First-principles data

ZrPt6Sn (P4/mmm), Sb substituting for Sn, 1 in 4
functional: r2SCAN
density of electronic states g(E) within roughly 0.4 eV on either side of the Fermi level: 0.301 states/eV per atom